Calculated properties

Crystal	Symmetry	Method	Result
Ir2UGe2	P4/nmm	r²SCAN	4s orbital population per Ge atom (occupied states) 1.3; DOS-weighted average of E − EF over occupied Ge 4s states -9.60 eV; 4p orbital population per Ge atom (occupied states) 2.7; DOS-weighted average of E − EF over occupied Ge 4p states -4.12 eV
OsK2COBr5	Pnma	r²SCAN+rVV10	3p orbital population per K atom (occupied states) 6.0; K 3p-band center vs. VBM (occupied states) -12.82 eV; 5d orbital population per Os atom (occupied states) 6.4; Os 5d-band center vs. VBM (occupied states) -2.61 eV; 2p orbital population per C atom (occupied states) 2.2; C 2p-band center vs. VBM (occupied states) -6.02 eV
OsCd2K3O6	C2/m	r²SCAN	2p orbital population per O atom (occupied states) 5.1; O 2p-band center vs. VBM (occupied states) -3.10 eV
Cs2Sr2BiSb	P4mm	r²SCAN+rVV10	5p orbital population per Cs atom (occupied states) 6.0; Cs 5p-band center vs. VBM (occupied states) -9.36 eV; 6s orbital population per Bi atom (occupied states) 1.8; Bi 6s-band center vs. VBM (occupied states) -9.06 eV; 6p orbital population per Bi atom (occupied states) 4.9; Bi 6p-band center vs. VBM (occupied states) -0.46 eV
Sn2CoBa3O9	P-3m1	r²SCAN+U	5p orbital population per Sn atom (occupied states) 0.9; Sn 5p-band center vs. VBM (occupied states) -4.03 eV; 2p orbital population per O atom (occupied states) 5.2; O 2p-band center vs. VBM (occupied states) -1.89 eV
C11H8ClN3O	P-1	r²SCAN+rVV10	2p orbital population per N atom (occupied states) 3.5; N 2p-band center vs. VBM (occupied states) -4.83 eV; 3p orbital population per Cl atom (occupied states) 5.1; Cl 3p-band center vs. VBM (occupied states) -3.30 eV
Y2FeNiSi4	Amm2	r²SCAN	3p orbital population per Si atom (occupied states) 2.9; DOS-weighted average of E − EF over occupied Si 3p states -3.70 eV
Co2Y3	Cmmm	r²SCAN	4d orbital population per Y atom (occupied states) 2.1; DOS-weighted average of E − EF over occupied Y 4d states -1.57 eV; 3d orbital population per Co atom (occupied states) 7.9; DOS-weighted average of E − EF over occupied Co 3d states -2.22 eV
Li3RbS2	C2/m	r²SCAN	4p orbital population per Rb atom (occupied states) 6.0; Rb 4p-band center vs. VBM (occupied states) -10.32 eV; 3p orbital population per S atom (occupied states) 5.4; S 3p-band center vs. VBM (occupied states) -1.13 eV
Y2LaTl3S6	C2/m	r²SCAN+rVV10	6s orbital population per Tl atom (occupied states) 1.9; Tl 6s-band center vs. VBM (occupied states) -4.47 eV; 6p orbital population per Tl atom (occupied states) 0.9; 5d orbital population per La atom (occupied states) 1.7; 4f orbital population per La atom (occupied states) 0.2; La 4f-band center vs. VBM (occupied states) -1.80 eV
CrCdO4	C2/m	r²SCAN	4d orbital population per Cd atom (occupied states) 9.9; Cd 4d-band center vs. VBM (occupied states) -6.09 eV; 3d orbital population per Cr atom (occupied states) 3.9; Cr 3d-band center vs. VBM (occupied states) -3.61 eV; 2p orbital population per O atom (occupied states) 4.8; O 2p-band center vs. VBM (occupied states) -2.18 eV
BiSnInLa	Pmmm	r²SCAN+rVV10	5d orbital population per La atom (occupied states) 2.3; DOS-weighted average of E − EF over occupied La 5d states -2.73 eV; 4f orbital population per La atom (occupied states) 0.2; DOS-weighted average of E − EF over occupied La 4f states -1.18 eV; 5s orbital population per In atom (occupied states) 1.3; DOS-weighted average of E − EF over occupied In 5s states -5.05 eV